Computed values

the GdB₂–α-Ga₂O₃(0001) interface was studied in r²SCAN with HSE06 band edges (remark: this method failed its lab check; 4f levels left out), where its electron barrier height equals 0.10 eV and its hole barrier height equals 4.52 eV.
Within r²SCAN with HSE06 band edges, the Y–β-Ga₂O₃(001) interface (remark: this method failed its lab check) is found to have an electron barrier height of -0.04 eV and a hole barrier height of 4.23 eV.
I4/mmm TiAl3(001) on R-3m CuGaO2(01-12) was studied in r²SCAN+rVV10 with HSE06 band edges (remark: this method failed a lab check: a barrier's change between two metals on one substrate), where its electron barrier height equals 1.19 eV and its hole barrier height equals 1.25 eV.
monolayer MoS2 on ZrTe2 was studied in r²SCAN+rVV10 with HSE06 band edges (remark: this method failed a lab check: a barrier's change between two contacts, against spectra), where its electron barrier height equals 0.816 eV and its hole barrier height equals 1.262 eV.
Within r²SCAN+rVV10 with HSE06 band edges, BaO(110) with a RuAl(110) overlayer is found to have an electron barrier height of 0.43 eV.
Within r²SCAN+rVV10 with HSE06 band edges, a tetragonal WSi₂(101)/orthorhombic SrN₆(011) Schottky contact (remark: this method failed a lab check: a barrier's change between two metals on one substrate) is found to have an electron barrier height of 1.59 eV and a hole barrier height of 3.33 eV.
Within r²SCAN with HSE06 band edges, the Hf₂Pd–ZnO(0001̄) interface (remark: this method failed its lab check) is found to have an electron barrier height of -0.31 eV and a hole barrier height of 2.81 eV.
the YPt₂–Si(110) interface was studied in r²SCAN with HSE06 band edges (remark: this method failed its lab check), where its electron barrier height equals 0.55 eV and its hole barrier height equals 0.57 eV.
Within r²SCAN with HSE06 band edges, the Ag–GaP(100) interface (remark: this method failed a lab check: a barrier's change between two contacts on one III–V crystal; this method failed a lab check: a barrier's change between two nitrides or other such compounds on Si or Ge) is found to have an electron barrier height of 1.43 eV and a hole barrier height of 0.81 eV. In experiments on Ag on GaP, the Schottky barrier for electrons is 1.2 eV (300 K, n-type; average where reported values spread).
Within r²SCAN with HSE06 band edges, the ZrRu–BeTe(110) interface (remark: this method failed its lab check) is found to have an electron barrier height of 1.33 eV and a hole barrier height of 1.07 eV.
the Nb₃Sn–AlN(0001) interface was studied in r²SCAN with HSE06 band edges (remark: this method failed its lab check), where its electron barrier height equals 2.43 eV and its hole barrier height equals 3.18 eV.
Within r²SCAN+rVV10 with HSE06 band edges, Ni(001) on Al2SiO5(001) (andalusite structure) is found to have an electron barrier height of 3.38 eV.
a tetragonal Ni₂B(110)/cubic Ge(111) Schottky contact was studied in r²SCAN+rVV10 with HSE06 band edges (remark: this method failed a lab check: a barrier's change between two metals on one substrate), where its electron barrier height equals 0.28 eV and its hole barrier height equals 0.39 eV.
NbH2 on 3C-SiC(001) was studied in r²SCAN with HSE06 band edges (remark: this method failed its lab check), where its electron barrier height equals 0.87 eV and its hole barrier height equals 1.35 eV.
Within r²SCAN with HSE06 band edges, the LaRu₂–ZnO(0001) interface (remark: this method failed its lab check) is found to have an electron barrier height of 0.39 eV and a hole barrier height of 2.11 eV.
a cubic ScPd₃(100)/cubic CaSe(100) Schottky contact was studied in r²SCAN+rVV10 with HSE06 band edges (remark: this method failed a lab check: a barrier's change between two metals on one substrate), where its electron barrier height equals 1.08 eV and its hole barrier height equals 1.76 eV.